Relaxed structures from a DFT study of these cases:
- an O vacancy with added H near the interface of amorphous Al2O3 on amorphous SiO2
- an O vacancy near the interface of amorphous Al2O3 on amorphous SiO2

They can include metastable forms and reference structures, such as a clean host or a free molecule. Learned potentials proposed many of the starting structures, and made any amorphous part.

A periodic cell (Al52HO147Si35, charge +3), relaxed in r2SCAN:
235
Lattice="11 0 0 0 11 0 0 0 24.3453" pbc="T T T"
Al 5.317 0.999 0.143
Al 2.406 8.304 0.059
Al 2.493 2.927 0.172
O 2.859 6.323 0.199
Si 7.106 7.395 0.239
O 1.062 1.932 0.375
Si 8.883 5.121 0.412
O 4.202 8.665 0.359
O 4.059 2.177 0.561
Al 5.985 4.801 0.594
O 2.369 10.222 0.601
Al 0.905 0.187 0.728
Al 10.531 2.797 0.808
O 9.417 1.54 1.105
O 7.641 4.327 1.169
O 6.053 6.528 1.182
Al 9.833 7.714 1.203
O 8.082 8.272 1.25
Al 3.832 9.97 1.601
O 5.117 0.167 1.739
O 9.551 5.989 1.654
O 1.863 7.926 1.719
O 2.611 3.765 1.799
Al 2.384 6.232 1.953
O 5.426 4.127 2.115
Al 4.141 2.986 2.22
O 10.931 3.543 2.357
Al 8.479 1.247 2.489
O 10.508 8.535 2.537
O 0.619 10.85 2.479
O 7.478 10.827 2.746
Al 7.397 9.089 2.798
Al 1.267 9.172 2.845
Al 5.438 6.75 2.922
Al 7.116 4.088 3.001
Al 10.332 5.115 3.019
O 5.805 8.44 2.976
O 7.079 2.255 3.096
O 1.179 5.537 3.06
Al 5.906 0.852 3.24
O 3.697 6.395 3.192
O 3.054 9.845 3.175
Al 1.48 3.682 3.275
O 4.407 1.979 3.637
O 8.79 4.222 3.749
Al 0.308 0.87 3.869
O 9.602 1.394 3.872
O 1.639 1.989 3.925
O 6.432 5.616 3.952
O 8.388 8.475 4.115
Al 10.162 8.041 4.233
O 10.034 6.323 4.261
O 2.796 4.044 4.457
O 0.906 8.589 4.52
Al 3.844 10.279 4.674
O 5.536 10.838 4.678
Al 3.012 5.747 4.784
Al 3.168 2.315 4.997
Al 9.35 2.733 5.037
O 10.898 3.598 5.191
Al 9.112 5.332 5.391
O 0.189 10.947 5.433
O 2.972 0.518 5.605
O 3.513 8.812 5.618
O 4.397 5.723 5.833
Al 6.212 5.963 5.775
Al 7.8 8.285 5.789
Al 1.833 8.334 5.965
O 8.386 3.829 6.09
O 8.003 6.51 6.092
O 1.97 6.596 6.125
O 6.053 7.773 6.095
H 9.859 8.265 6.071
O 8.015 10.108 6.1
Al 6.474 0.068 6.21
Al 9.579 10.926 6.295
O 9.553 1.643 6.508
Al 1.554 0.151 6.578
O 6.64 1.704 6.592
O 3.554 2.952 6.692
O 10.321 5.544 6.728
Al 10.973 3.941 6.918
Al 4.691 8.544 6.88
O 6.107 4.626 7.038
Al 7.166 3.221 7.16
O 5.6 10.005 7.237
Al 4.347 4.564 7.279
O 1.618 9.518 7.356
O 1.548 4.232 7.621
O 1.263 1.502 7.656
Al 1.822 5.949 7.844
Al 9.791 6.779 7.804
O 9.971 10.745 8.022
Al 2.529 2.822 8.247
O 3.528 5.886 8.344
Al 10.563 1.46 8.357
O 10.161 3.214 8.37
O 8.773 8.165 8.418
O 0.452 6.965 8.504
O 3.971 8.779 8.507
O 8.704 5.734 8.83
O 7.385 3.328 8.961
O 4.258 3.634 8.967
Al 2.404 9.405 9.018
Al 5.675 9.645 8.989
Al 8.916 9.805 9.086
O 7.296 10.42 9.278
Al 8.99 4.065 9.39
Al 7.733 7.093 9.421
O 6.199 7.963 9.611
O 5.039 0.156 9.702
Al 5.842 3.678 9.831
O 1.923 2.74 9.923
O 2.419 10.879 9.962
O 10.86 1.078 10.144
Al 3.718 5.348 10.155
O 1.756 5.455 10.158
Al 0.696 6.895 10.289
O 1.899 8.23 10.318
O 5.614 5.318 10.391
Al 6.66 0.68 10.498
O 9.564 9.898 10.683
Al 1.601 1.257 10.831
O 8.308 1.239 10.855
O 9.827 4.172 10.91
Si 9.668 0.431 11.142
O 5.922 2.428 11.092
O 7.768 6.803 11.142
O 3.997 6.887 11.138
Al 4.037 10.861 11.116
Al 5.848 6.993 11.231
O 10.305 7.28 11.18
Al 1.503 3.956 11.263
Si 2.939 8.017 11.634
O 3.31 4.166 11.676
O 3.711 9.35 11.876
O 5.825 10.941 11.929
O 3.084 1.009 12.063
O 0.935 2.394 12.195
O 7.605 4.002 12.189
Si 9.047 7.106 12.158
Si 9.182 4.307 12.398
O 0.897 5.039 12.544
Si 6.443 2.993 12.588
O 10.186 0.621 12.658
O 1.989 7.421 12.779
O 6.024 7.807 12.787
O 9.249 5.776 13.05
O 8.587 8.293 13.144
Si 10.769 2 13.306
O 5.316 3.904 13.309
Si 3.708 4.045 13.275
O 9.735 3.209 13.413
Si 6.108 0.281 13.493
O 6.88 1.722 13.488
Si 1.646 6.027 13.57
Si 3.244 1.13 13.705
Si 7.092 8.457 13.806
O 3.111 2.716 14.002
O 3.062 5.332 14.028
O 6.905 10.055 14.127
O 4.667 0.538 14.171
O 2.14 0.218 14.433
O 0.133 1.709 14.839
O 0.654 6.405 14.759
O 7.039 7.744 15.255
Si 1.061 0.616 15.577
O 0.253 10.346 16.118
Si 10.963 6.515 16.2
O 9.781 5.426 16.432
O 10.315 7.984 16.432
O 1.821 1.291 16.807
Si 6.856 7.845 16.849
O 5.387 7.29 17.239
Si 10.678 9.337 17.238
O 1.123 6.278 17.286
O 7.076 9.413 17.318
O 8.12 1.187 17.602
O 1.692 3.73 17.646
O 7.787 6.726 17.56
Si 8.82 5.502 17.743
O 8.158 4.01 17.942
O 3.17 8.274 17.911
O 9.434 9.989 18.02
Si 1.859 2.208 18.111
Si 7.949 10.588 18.076
Si 1.858 5.218 18.237
O 3.419 5.656 18.259
Si 4.207 7.08 18.292
O 0.693 8.98 18.432
Si 7.985 2.521 18.58
O 3.283 1.995 18.86
O 9.726 6.02 18.994
Si 2.187 8.976 18.981
O 0.726 1.712 19.193
O 6.509 2.278 19.248
O 2.633 10.489 19.212
O 7.289 10.761 19.563
O 1.12 5.211 19.694
O 9.037 2.438 19.84
O 4.702 7.248 19.841
Si 3.318 0.76 19.909
O 4.82 0.379 20.234
Si 6.318 0.928 20.153
Si 10.683 5.713 20.263
O 2.32 8.111 20.35
Si 0.779 1.362 20.787
O 9.755 4.682 21.093
Si 3.656 7.51 21.058
O 2.353 1.159 21.178
Si 9.57 3.113 21.224
O 10.905 0.085 21.25
O 10.993 6.829 21.357
O 0.051 2.556 21.603
O 6.608 1.339 21.668
O 3.354 6.189 21.924
O 4.286 8.62 22.049
O 9.904 8.95 22.134
O 8.538 2.818 22.433
Si 10.075 10.5 22.526
Si 0.005 7.841 22.595
O 8.64 0.201 22.747
Si 7.69 1.498 22.843
O 1.502 8.339 22.944
O 2.465 4.057 23.254
Si 3.416 5.345 23.295
Si 5.046 9.139 23.342
O 5.104 10.715 23.38
O 6.467 8.36 23.502
O 4.94 4.883 23.616
O 7.983 6.198 23.888
O 10.825 10.522 23.94
O 10.462 7.308 24.023
O 6.856 1.726 24.204
O 9.982 4.147 24.184

A periodic cell (Al52HO147Si35, net moment 1 μB), relaxed in r2SCAN:
235
Lattice="11 0 0 0 11 0 0 0 24.3453" pbc="T T T"
Al 2.448 8.358 0.09
Al 5.321 0.976 0.187
Al 2.538 2.962 0.184
O 2.908 6.277 0.212
Si 7.162 7.375 0.19
O 4.264 8.572 0.294
O 1.136 1.95 0.449
Si 8.964 5.126 0.443
O 4.069 2.174 0.598
Al 6.058 4.789 0.594
O 2.536 10.168 0.719
Al 1.094 0.18 0.774
Al 10.583 2.799 0.861
O 9.423 1.597 1.135
O 7.711 4.328 1.183
O 6.14 6.522 1.183
Al 9.884 7.729 1.202
O 8.127 8.311 1.158
O 9.584 6.015 1.699
O 1.904 7.891 1.727
O 5.158 0.172 1.78
O 2.648 3.837 1.802
Al 4.114 9.732 1.754
Al 2.424 6.195 1.95
O 5.475 4.101 2.087
Al 4.162 3.008 2.245
O 10.97 3.588 2.402
Al 8.507 1.299 2.519
O 10.556 8.578 2.519
O 0.724 10.859 2.508
O 5.684 8.597 2.633
Al 7.377 9.153 2.649
O 7.511 10.872 2.742
Al 5.458 6.833 2.913
Al 1.362 9.168 2.857
Al 7.142 4.115 3.015
Al 10.349 5.142 3.091
O 1.238 5.565 3.149
O 7.105 2.283 3.154
O 3.736 6.43 3.183
O 3.141 9.761 3.243
Al 5.916 0.884 3.279
Al 1.52 3.704 3.301
O 4.432 2.007 3.663
O 8.796 4.279 3.783
Al 0.351 0.874 3.883
O 9.65 1.42 3.886
O 6.418 5.639 3.897
O 8.323 8.411 3.917
O 1.663 2.017 3.951
Al 10.165 8.087 4.202
O 10.049 6.361 4.322
O 2.862 4.059 4.443
O 0.952 8.564 4.504
O 5.54 10.82 4.674
Al 2.966 5.78 4.765
Al 3.868 10.223 4.769
Al 3.188 2.326 5.027
Al 9.383 2.685 5.128
O 10.888 3.608 5.262
Al 9.059 5.359 5.42
O 0.227 10.935 5.42
O 5.956 7.858 5.499
O 2.991 0.512 5.63
Al 7.702 8.298 5.573
Al 6.151 6.016 5.727
O 3.506 8.774 5.708
O 4.337 5.81 5.851
H 9.822 8.534 5.859
O 7.918 6.56 6.046
Al 1.828 8.324 5.985
O 8 10.086 5.97
O 8.388 3.798 6.123
O 1.9 6.58 6.138
Al 6.471 0.01 6.218
Al 9.599 10.804 6.269
O 9.536 1.535 6.538
Al 1.561 0.141 6.59
O 6.58 1.649 6.591
O 3.504 2.976 6.709
O 10.231 5.589 6.788
O 6.048 4.563 6.898
Al 4.792 8.298 6.865
Al 10.909 3.988 6.972
Al 7.1 3.178 7.121
O 5.677 9.825 7.185
Al 4.313 4.593 7.271
O 1.568 9.507 7.367
O 1.229 1.486 7.662
O 1.48 4.247 7.663
Al 1.795 5.952 7.86
Al 9.743 6.704 8.008
O 9.941 10.639 8.011
Al 2.476 2.836 8.24
Al 10.479 1.41 8.277
O 10.093 3.18 8.367
O 3.487 5.898 8.35
O 8.706 8.094 8.457
O 3.948 8.801 8.488
O 0.428 6.94 8.562
O 7.296 3.289 8.934
O 8.589 5.655 8.866
O 4.221 3.661 8.974
Al 2.391 9.385 9.003
Al 5.608 9.629 8.959
Al 8.845 9.742 9.088
O 7.251 10.449 9.208
Al 7.455 7.019 9.29
Al 8.908 3.994 9.399
O 4.988 0.162 9.67
Al 5.789 3.681 9.832
O 6.114 8.097 9.818
O 1.902 2.733 9.928
O 2.375 10.855 9.965
O 10.803 1.06 10.1
Al 3.693 5.361 10.143
O 1.751 5.444 10.201
Al 0.707 6.877 10.341
O 1.894 8.221 10.326
Al 6.62 0.67 10.441
O 5.598 5.342 10.37
O 9.486 9.894 10.682
Al 1.542 1.241 10.792
O 8.255 1.262 10.819
O 9.781 4.124 10.901
Si 9.605 0.431 11.1
O 5.865 2.427 11.091
O 7.713 6.785 11.073
Al 3.994 10.838 11.093
O 3.973 6.867 11.189
O 10.278 7.258 11.156
Al 1.497 3.946 11.283
Al 5.825 7.024 11.297
O 3.306 4.142 11.689
Si 2.914 8.005 11.653
O 3.66 9.351 11.917
O 5.803 10.92 11.89
O 3.056 0.997 12.05
Si 8.982 7.089 12.079
O 0.897 2.351 12.177
O 7.568 3.978 12.186
Si 9.147 4.294 12.386
O 10.111 0.621 12.627
Si 6.408 2.968 12.58
O 0.871 4.947 12.609
O 1.929 7.378 12.759
O 5.985 7.728 12.894
O 9.197 5.773 13.005
O 8.557 8.277 13.09
Si 10.721 1.983 13.278
O 5.297 3.874 13.337
Si 3.688 4.034 13.284
O 9.694 3.198 13.411
Si 6.083 0.246 13.455
O 6.853 1.69 13.468
Si 1.607 5.981 13.573
Si 3.221 1.115 13.684
Si 7.097 8.422 13.821
O 3.088 2.698 14.004
O 3.049 5.323 14.039
O 4.645 0.514 14.141
O 6.877 10.029 14.109
O 2.129 0.214 14.45
O 0.091 1.679 14.811
O 0.651 6.401 14.785
O 7.141 7.755 15.294
Si 1.036 0.624 15.577
O 0.247 10.352 16.137
Si 10.962 6.522 16.223
O 9.779 5.437 16.469
O 10.32 7.991 16.46
O 1.775 1.334 16.803
Si 6.889 7.852 16.877
O 5.404 7.291 17.207
O 1.125 6.29 17.31
Si 10.685 9.342 17.267
O 7.086 9.428 17.343
O 7.798 6.741 17.629
O 8.155 1.202 17.652
O 1.694 3.75 17.683
Si 8.835 5.521 17.795
O 3.205 8.314 17.904
O 8.177 4.022 17.993
Si 1.847 2.219 18.129
O 9.451 9.994 18.059
Si 7.965 10.598 18.107
Si 1.864 5.242 18.267
O 3.426 5.681 18.251
Si 4.227 7.104 18.265
O 0.721 8.993 18.442
Si 8.011 2.533 18.642
O 3.284 1.988 18.843
O 9.761 6.031 19.029
Si 2.216 8.982 18.987
O 0.731 1.719 19.22
O 6.535 2.293 19.3
O 2.656 10.492 19.253
O 7.289 10.761 19.583
O 1.146 5.234 19.732
O 4.739 7.249 19.814
Si 3.332 0.779 19.925
O 9.064 2.459 19.898
Si 6.351 0.943 20.203
O 4.835 0.433 20.272
Si 10.703 5.733 20.311
O 2.354 8.091 20.337
Si 0.787 1.375 20.821
Si 3.702 7.522 21.039
O 2.375 1.203 21.189
O 9.79 4.705 21.154
O 10.957 0.073 21.277
Si 9.59 3.136 21.289
O 0.014 6.881 21.37
O 0.071 2.565 21.644
O 6.684 1.274 21.716
O 3.441 6.212 21.937
O 4.347 8.671 21.974
O 9.943 8.977 22.262
O 8.551 2.853 22.494
Si 0.059 7.856 22.643
Si 10.168 10.53 22.605
O 8.745 0.252 22.857
Si 7.736 1.509 22.902
O 1.567 8.338 22.965
O 2.561 4.044 23.225
Si 3.49 5.35 23.301
Si 5.092 9.112 23.307
O 6.504 8.299 23.425
O 5.174 10.68 23.422
O 5.023 4.897 23.607
O 8.058 6.174 23.881
O 0.001 10.582 23.968
O 10.55 7.258 24.061
O 6.847 1.736 24.235
O 10.085 4.17 24.236

A periodic cell (Al52HO147Si35, charge +2, net moment 1 μB), relaxed in r2SCAN:
235
Lattice="11 0 0 0 11 0 0 0 24.3453" pbc="T T T"
Al 5.316 1.003 0.142
Al 2.398 8.311 0.06
Al 2.489 2.93 0.172
O 2.861 6.321 0.202
Si 7.103 7.394 0.239
O 1.06 1.937 0.38
Si 8.887 5.124 0.416
O 4.195 8.666 0.358
O 4.055 2.178 0.563
Al 5.989 4.798 0.596
O 2.363 10.226 0.607
Al 0.895 0.192 0.733
Al 10.525 2.796 0.82
O 9.425 1.536 1.126
O 7.644 4.331 1.173
O 6.051 6.528 1.181
Al 9.83 7.72 1.201
O 8.078 8.276 1.246
Al 3.832 9.974 1.6
O 5.117 0.171 1.739
O 9.551 5.996 1.658
O 1.855 7.926 1.718
O 2.609 3.768 1.798
Al 2.381 6.234 1.954
O 5.426 4.125 2.114
Al 4.137 2.988 2.223
O 10.928 3.545 2.368
Al 8.484 1.254 2.505
O 10.503 8.544 2.535
O 0.617 10.854 2.485
O 7.478 10.833 2.749
Al 7.391 9.095 2.793
Al 1.264 9.177 2.843
Al 5.435 6.755 2.919
Al 7.118 4.092 3.007
Al 10.328 5.116 3.025
O 5.798 8.446 2.962
O 7.077 2.259 3.099
O 1.178 5.539 3.061
Al 5.905 0.857 3.242
O 3.695 6.402 3.19
O 3.054 9.846 3.173
Al 1.48 3.685 3.275
O 4.404 1.98 3.638
O 8.784 4.236 3.756
Al 0.308 0.875 3.875
O 9.596 1.391 3.902
O 1.637 1.994 3.932
O 6.424 5.62 3.948
O 8.378 8.469 4.103
Al 10.157 8.045 4.231
O 10.04 6.327 4.266
O 2.799 4.048 4.451
O 0.908 8.583 4.513
Al 3.843 10.284 4.673
O 5.535 10.835 4.673
Al 3.015 5.748 4.783
Al 3.167 2.323 5.006
Al 9.36 2.709 5.092
O 10.887 3.602 5.212
Al 9.115 5.324 5.39
O 0.195 10.941 5.43
O 2.972 0.519 5.606
O 3.516 8.814 5.612
O 4.398 5.723 5.83
Al 6.21 5.964 5.774
Al 7.801 8.283 5.782
Al 1.836 8.337 5.957
H 9.845 8.295 6.047
O 8.386 3.824 6.103
O 7.998 6.505 6.078
O 1.972 6.601 6.123
O 6.053 7.774 6.093
O 8.011 10.108 6.091
Al 6.472 0.074 6.208
Al 9.585 10.91 6.296
Al 1.553 0.152 6.579
O 9.55 1.62 6.557
O 6.613 1.712 6.574
O 3.556 2.954 6.697
O 10.319 5.56 6.731
Al 10.979 3.962 6.931
Al 4.692 8.547 6.879
O 6.107 4.631 7.042
Al 7.153 3.214 7.158
O 5.602 10.006 7.233
Al 4.346 4.565 7.279
O 1.623 9.515 7.351
O 1.259 1.507 7.649
O 1.554 4.246 7.624
Al 1.835 5.958 7.843
Al 9.794 6.769 7.831
O 9.991 10.709 8.018
Al 2.524 2.825 8.237
Al 10.535 1.46 8.317
O 3.535 5.897 8.343
O 10.17 3.229 8.374
O 8.772 8.154 8.42
O 0.458 6.963 8.513
O 3.973 8.783 8.505
O 8.696 5.726 8.835
O 7.38 3.32 8.961
O 4.259 3.648 8.977
Al 2.405 9.403 9.014
Al 5.679 9.645 8.985
Al 8.919 9.797 9.086
O 7.299 10.422 9.266
Al 8.986 4.056 9.391
Al 7.725 7.087 9.425
O 6.199 7.964 9.615
O 5.04 0.155 9.699
Al 5.843 3.677 9.836
O 1.932 2.741 9.919
O 2.415 10.879 9.954
O 10.848 1.087 10.121
Al 3.728 5.347 10.145
O 1.763 5.454 10.17
Al 0.704 6.892 10.297
O 1.904 8.228 10.317
O 5.625 5.319 10.397
Al 6.663 0.676 10.491
O 9.57 9.897 10.678
Al 1.588 1.256 10.81
O 8.304 1.244 10.852
O 9.814 4.172 10.913
Si 9.664 0.432 11.124
O 5.919 2.427 11.096
O 7.773 6.801 11.143
O 4.003 6.885 11.135
Al 4.034 10.86 11.11
Al 5.855 6.995 11.242
O 10.311 7.273 11.183
Al 1.517 3.952 11.261
Si 2.945 8.014 11.631
O 3.319 4.161 11.681
O 3.705 9.352 11.876
O 5.827 10.936 11.922
O 3.077 1.005 12.057
O 0.933 2.392 12.183
O 7.599 4 12.205
Si 9.051 7.104 12.16
Si 9.177 4.307 12.402
O 10.187 0.62 12.641
Si 6.441 2.983 12.593
O 0.904 5.023 12.553
O 1.993 7.41 12.774
O 6.016 7.795 12.798
O 9.251 5.774 13.053
O 8.591 8.292 13.143
Si 10.768 1.995 13.294
O 5.315 3.888 13.324
Si 3.709 4.037 13.279
O 9.737 3.207 13.411
Si 6.108 0.269 13.488
O 6.882 1.71 13.489
Si 1.651 6.021 13.574
Si 3.24 1.123 13.699
Si 7.092 8.443 13.806
O 3.104 2.708 14.001
O 3.066 5.325 14.034
O 6.901 10.044 14.126
O 4.665 0.533 14.162
O 2.141 0.211 14.435
O 0.131 1.698 14.826
O 0.659 6.404 14.761
O 7.056 7.736 15.257
Si 1.058 0.612 15.576
O 0.256 10.342 16.121
Si 10.961 6.515 16.201
O 9.783 5.422 16.43
O 10.312 7.983 16.429
O 1.813 1.303 16.8
Si 6.863 7.841 16.85
O 5.394 7.281 17.233
Si 10.678 9.332 17.241
O 1.123 6.281 17.286
O 7.078 9.412 17.315
O 8.127 1.184 17.599
O 1.699 3.738 17.646
O 7.792 6.725 17.569
Si 8.822 5.5 17.742
O 8.159 4.005 17.938
O 3.188 8.296 17.911
O 9.44 9.988 18.026
Si 1.858 2.214 18.109
Si 7.953 10.585 18.074
Si 1.861 5.226 18.24
O 3.419 5.669 18.258
Si 4.213 7.092 18.287
O 0.696 8.965 18.428
Si 7.984 2.516 18.579
O 3.283 1.993 18.85
O 9.732 6.01 18.992
Si 2.19 8.975 18.978
O 0.725 1.722 19.193
O 6.507 2.277 19.241
O 2.61 10.494 19.221
O 7.29 10.762 19.559
O 1.126 5.213 19.698
O 9.037 2.44 19.84
O 4.709 7.25 19.84
Si 3.315 0.761 19.902
Si 6.317 0.93 20.148
O 4.817 0.374 20.218
Si 10.685 5.711 20.264
O 2.324 8.107 20.345
Si 0.782 1.368 20.786
O 9.764 4.68 21.101
Si 3.659 7.511 21.052
O 2.358 1.175 21.175
Si 9.565 3.112 21.226
O 10.915 0.086 21.252
O 10.986 6.837 21.351
O 0.046 2.552 21.607
O 6.6 1.325 21.666
O 3.364 6.189 21.925
O 4.29 8.621 22.044
O 9.909 8.957 22.132
O 8.532 2.822 22.433
Si 10.08 10.509 22.53
Si 0.009 7.843 22.594
O 8.645 0.208 22.738
Si 7.684 1.5 22.833
O 1.507 8.325 22.944
O 2.47 4.058 23.253
Si 3.42 5.347 23.296
Si 5.04 9.14 23.342
O 5.09 10.715 23.386
O 6.462 8.362 23.504
O 4.944 4.883 23.617
O 7.979 6.196 23.89
O 10.829 10.523 23.94
O 10.448 7.314 24.017
O 6.851 1.728 24.197
O 9.989 4.152 24.196

A periodic cell (Al52HO147Si35, charge +3), relaxed in r2SCAN:
235
Lattice="11 0 0 0 11 0 0 0 24.3453" pbc="T T T"
Al 2.407 8.149 0.115
Al 5.353 1.101 0.22
Al 2.597 3.014 0.198
O 2.955 6.33 0.189
Si 7.14 7.593 0.401
O 4.112 8.784 0.358
O 1.142 2.076 0.534
Si 8.891 5.253 0.489
Al 6.006 5.035 0.674
O 4.087 2.248 0.769
Al 0.748 0.34 0.889
Al 10.598 2.951 0.894
O 2.134 10.19 0.959
Al 9.947 7.753 1.134
O 9.591 1.609 1.226
O 7.62 4.451 1.185
O 6.125 6.762 1.435
O 8.207 8.395 1.386
Al 3.772 10.084 1.589
O 5.182 0.106 1.747
O 2.639 4.049 1.746
O 9.568 6.099 1.775
O 1.932 7.797 1.796
Al 2.584 6.158 2.002
O 5.411 4.24 2.111
O 0.04 3.79 2.429
O 10.681 8.596 2.418
Al 8.472 1.335 2.489
Al 4.099 3.18 2.458
Al 1.432 9.295 2.717
O 0.597 10.974 2.679
O 7.526 10.87 2.82
Al 7.024 4.094 2.987
Al 7.742 9.166 2.974
O 7.011 2.266 3.129
Al 10.186 5.143 3.178
O 3.895 6.493 3.235
Al 5.644 6.75 3.248
O 3.216 9.703 3.225
Al 5.861 0.794 3.283
Al 1.596 3.814 3.278
O 1.509 5.632 3.461
O 4.369 1.848 3.618
O 8.704 4.224 3.58
O 6.419 8.266 3.834
O 9.562 1.624 3.881
Al 0.204 1.027 3.985
O 1.508 2.203 4.113
O 6.379 5.404 4.139
Al 10.385 8.076 4.062
O 3.219 3.951 4.192
O 8.822 8.762 4.3
O 10.085 6.393 4.434
O 0.958 8.708 4.579
Al 3.013 5.726 4.67
O 5.479 10.745 4.715
Al 3.876 9.972 4.83
Al 9.029 3.025 4.883
Al 3.149 2.141 4.952
O 10.449 3.913 5.415
O 10.955 0.204 5.572
O 2.844 0.283 5.554
Al 7.424 8.518 5.556
Al 9.092 5.651 5.723
O 3.599 8.442 5.732
O 4.383 5.765 5.891
O 7.777 6.832 5.905
O 7.888 4.257 6.004
Al 1.868 8.204 5.99
O 7.991 10.252 6.015
Al 6.421 5.508 6.093
O 8.61 1.928 6.226
O 1.87 6.476 6.225
Al 9.317 0.34 6.304
Al 6.334 10.855 6.296
Al 1.419 0.017 6.572
O 3.272 2.865 6.568
O 5.967 9.153 6.831
O 6.099 1.4 6.927
Al 7.182 2.77 6.982
Al 10.713 4.034 7.122
Al 4.086 4.384 7.143
O 5.788 4.004 7.173
O 9.999 5.652 7.239
Al 4.388 7.284 7.195
O 1.473 9.382 7.371
O 1.366 4.153 7.606
O 5.997 6.564 7.614
O 1.248 1.333 7.704
H 10.141 8.533 7.708
O 9.802 0.109 8.022
Al 1.693 5.84 8.012
O 9.285 8.335 8.126
Al 2.346 2.717 8.181
O 3.487 5.908 8.207
O 10.018 3.023 8.419
O 3.876 8.599 8.393
Al 9.684 6.635 8.744
Al 5.611 9.386 8.652
Al 10.797 1.453 8.751
O 7.405 2.979 8.756
O 0.469 6.913 8.755
O 3.865 3.514 8.861
O 7.217 10.334 8.913
Al 2.345 9.197 9.033
Al 8.873 9.891 8.981
Al 5.688 3.42 9.123
O 8.3 5.54 9.111
Al 6.65 6.343 9.326
O 4.981 10.929 9.408
Al 8.758 3.802 9.552
O 6.052 8.042 9.732
O 1.614 2.529 9.851
O 5.561 5.02 9.862
O 1.809 5.261 9.911
O 2.401 10.673 9.997
Al 6.614 0.582 10.126
Al 3.72 5.128 10.072
O 10.919 0.777 10.374
O 1.89 8.034 10.492
O 5.822 2.318 10.613
Al 0.713 6.612 10.567
O 9.416 9.74 10.626
O 8.295 1.068 10.662
O 9.912 6.98 10.698
O 10.164 4.031 10.822
Al 1.647 1.096 10.946
Al 4.104 10.703 10.925
Al 1.3 3.88 11.107
Si 9.567 0.231 11.202
O 4.086 6.62 11.218
O 7.266 6.69 11.206
O 7.814 3.748 11.467
O 3.15 3.97 11.511
Al 5.706 7.699 11.457
O 4.099 9.038 11.515
Si 3.061 7.835 11.644
O 5.881 10.897 11.664
Si 8.718 6.947 11.9
O 3.14 0.774 12.03
Si 6.425 2.999 12.004
O 0.962 5.55 12.144
Si 9.256 4.167 12.203
O 0.941 2.334 12.265
O 10.025 0.541 12.721
O 5.402 4.042 12.718
O 9.115 5.637 12.784
O 8.628 8.169 12.949
Si 3.789 3.966 13.02
O 2.31 7.571 13.034
O 6.817 1.846 13.064
O 6.006 8.157 13.078
Si 6.267 0.312 13.208
Si 10.724 1.896 13.32
O 9.684 3.134 13.327
Si 1.728 6.109 13.513
Si 3.437 1.013 13.665
O 3.491 2.613 13.849
O 3.018 5.155 13.819
Si 7.321 8.646 13.848
O 7.329 10.299 13.849
O 4.857 0.335 14
O 2.294 0.276 14.497
O 0.666 6.293 14.675
O 0.158 1.643 14.825
O 7.369 8.059 15.333
Si 1.172 0.655 15.626
Si 0.044 6.53 16.168
O 0.429 10.356 16.161
O 9.847 5.473 16.433
O 10.455 8.024 16.375
O 1.872 1.431 16.814
Si 7.006 7.984 16.916
O 1.257 6.313 17.189
O 5.516 7.393 17.169
Si 10.794 9.345 17.259
O 7.144 9.53 17.455
O 7.911 6.826 17.592
O 8.261 1.266 17.677
O 1.777 3.814 17.69
Si 8.902 5.564 17.766
O 3.294 8.37 17.905
O 8.218 4.082 17.959
O 9.551 10.028 18.013
Si 1.923 2.294 18.166
Si 1.984 5.317 18.22
O 3.547 5.75 18.193
Si 4.34 7.176 18.237
Si 8.086 10.679 18.169
O 0.792 8.949 18.453
Si 8.072 2.606 18.644
O 3.354 2.072 18.89
O 9.839 6.027 19.004
Si 2.297 9.045 18.976
O 0.791 1.785 19.237
O 2.682 10.584 19.156
O 6.593 2.352 19.293
O 1.272 5.375 19.684
O 7.448 10.874 19.667
O 4.836 7.309 19.8
Si 3.398 0.81 19.907
O 9.126 2.562 19.899
O 4.908 0.417 20.203
Si 6.401 1.012 20.205
Si 10.807 5.785 20.273
O 2.482 8.243 20.377
Si 0.843 1.368 20.823
Si 3.81 7.589 21.025
O 0.002 0.052 21.244
O 2.432 1.175 21.189
O 9.981 4.74 21.186
Si 9.673 3.183 21.299
O 0.07 6.985 21.292
O 6.605 1.409 21.743
O 0.112 2.524 21.692
O 3.448 6.273 21.896
O 4.499 8.642 22.05
O 9.909 8.998 22.291
O 8.595 2.914 22.489
Si 10.136 10.569 22.543
Si 0.049 7.887 22.604
O 8.709 0.3 22.718
Si 7.745 1.58 22.858
O 1.531 8.387 23.021
O 2.697 4.062 23.215
Si 3.551 5.416 23.246
Si 5.023 9.289 23.39
O 4.916 10.867 23.446
O 5.103 5.115 23.612
O 6.483 8.636 23.762
O 7.968 6.383 24.03
O 10.527 7.193 23.998
O 10.873 10.672 23.962
O 6.946 1.709 24.278
O 9.993 4.274 24.292
